Calculated properties

GaAl2Sb3 (Imm2, #44) / AM05 / hole effective mass (harmonic mean over directions): 0.124 m_e
anti-CdCl2-type Cs2O, ε_biax = -2.4% in the (0001) plane / MS2 / hole effective mass (harmonic mean over directions): 2.552 m_e / E_strain: 3.744 meV atom⁻¹ / average of the two in-plane principal stresses (tension taken as positive): -0.719 GPa
ordered Mg0.8Zn0.2O (R-3m, #166), ε_biax = -3% in the (10-10) plane / DFT (PBE) / hole effective mass (harmonic mean over directions): 1.311 m_e / E_strain: 19.90 meV atom⁻¹ / average of the two in-plane principal stresses (tension taken as positive): -11.53 GPa
YAlS3 (R-3c, #167) / DFT (PBEsol) / hole effective mass (harmonic mean over directions): 0.439 m_e
WMoS2Se2 (Pm, #6), ε_biax = -1.5% in the (001) plane / GFN1-xTB (tight binding) (remark: doubtful: it relaxed to a cell whose proportions differ from the given one's by over 8%) / hole effective mass (harmonic mean over directions): 0.965 m_e / E_strain: 5.005 meV atom⁻¹ / average of the two in-plane principal stresses (tension taken as positive): -3.069 GPa
HfGeSi4N8 (R3m, #160), ε_biax = -3% in the (10-10) plane / optB88-vdW / hole effective mass (harmonic mean over directions): 0.781 m_e
ordered Hf0.75Ti0.25O2 (C222, #21), ε_biax = -1% in the (001) plane / LDA+U (remark: doubtful) / hole effective mass (harmonic mean over directions): 2.696 m_e
ScZnInO4 (R3m, #160), +2.25% (11-20) biaxial strain, out-of-plane dimension fixed / DFT (PBEsol) / hole effective mass (harmonic mean over directions): 1.934 m_e / average of the two in-plane principal stresses (tension taken as positive): 6.816 GPa
Mg2SnSiO6 (R3, #146) / r2SCAN meta-GGA / hole effective mass (harmonic mean over directions): 2.056 m_e
CsSbP2O8 (P-3, #147), uniaxial strain ε = -1.6% along [0001] / DFT (PBEsol) / hole effective mass (harmonic mean over directions): 2.232 m_e / E_strain: 0.622 meV atom⁻¹ / uniaxial stress (+ tensile, − compressive): -0.514 GPa
MgZnSe2 (P-4m2), -0.5% biaxial strain in the (100) plane / LAK / hole effective mass (harmonic mean over directions): 0.454 m_e / E_strain: 0.455 meV atom⁻¹ / average of the two in-plane principal stresses (tension taken as positive): -0.599 GPa
InGa2PAs2 (I-4m2, #119) / DFT (PBEsol) / hole effective mass (harmonic mean over directions): 0.070 m_e
SnGe2O6 (C2, #5) / DFT (PBE) (remark: doubtful) / hole effective mass (harmonic mean over directions): 5.012 m_e
HfGeO4 (P-4m2, #115) / DFT-LDA (remark: doubtful) / hole effective mass (harmonic mean over directions): 1.646 m_e
ZnSO4 (F-43m, #216), P = 1.5 GPa / DFT (PBEsol) (remark: doubtful) / hole effective mass (harmonic mean over directions): 6.689 m_e
CaZn2P2 (P-3m1, #164), ε_biax = -2% in the (0001) plane / PBEsol+D3(BJ) / hole effective mass (harmonic mean over directions): 0.220 m_e / E_strain: 9.873 meV atom⁻¹ / average of the two in-plane principal stresses (tension taken as positive): -4.340 GPa